Computed values

Q: What does HSE06 on r2SCAN geometries give for an O atom (bonded to 1 In and 2 Zn; 3.70 Å from the defect) at an O vacancy (charge +2; the missing O was bonded to 1 Ga and 3 Zn; nearest metals Zn at 1.8 Å, Ga at 2.0 Å, Zn at 2.8 Å, Zn at 2.8 Å and In at 3.5 Å) in a-InGaZnO<sub>4</sub> (low density, 5.24 g/cc) (remark: such values missed their lab check; a learned potential made the glass; includes a lasting rearrangement of the glass)?
A: The quadrupole coupling C_Q of ¹⁷O is 5.23 MHz.